DFT results

hexagonal BaPdIn [P$\bar{6}$2m, hexagonal], (10$\bar{1}$0) facet, 13.4 Å film
functional: DFT-r2SCAN
mean distance to the nearest neighbour: 2.943 Å
distance between the film's outermost nuclei: 12.79 Å
shortest distance between two atoms: 2.769 Å

monoclinic ordered Ge$_{0.5}$Si$_{0.5}$O$_2$ [Pc, monoclinic], (010) facet, 14.2 Å film
functional: DFT-r2SCAN
mean distance to the nearest neighbour: 1.639 Å
distance between the film's outermost nuclei: 13.52 Å
shortest distance between two atoms: 1.608 Å

rhombohedral Ba$_8$Sr$_6$Ir [R$\bar{3}$, rhombohedral], (11$\bar{2}$0) facet, 11.4 Å film
functional: DFT-r2SCAN
mean distance to the nearest neighbour: 3.675 Å
distance between the film's outermost nuclei: 10.75 Å
shortest distance between two atoms: 2.945 Å

tetragonal Sc$_2$HfGe$_2$ [P4/mbm, tetragonal], (100) facet, 3.6 Å film
functional: DFT-r2SCAN
mean distance to the nearest neighbour: 2.709 Å
distance between the film's outermost nuclei: 2.411 Å
shortest distance between two atoms: 2.543 Å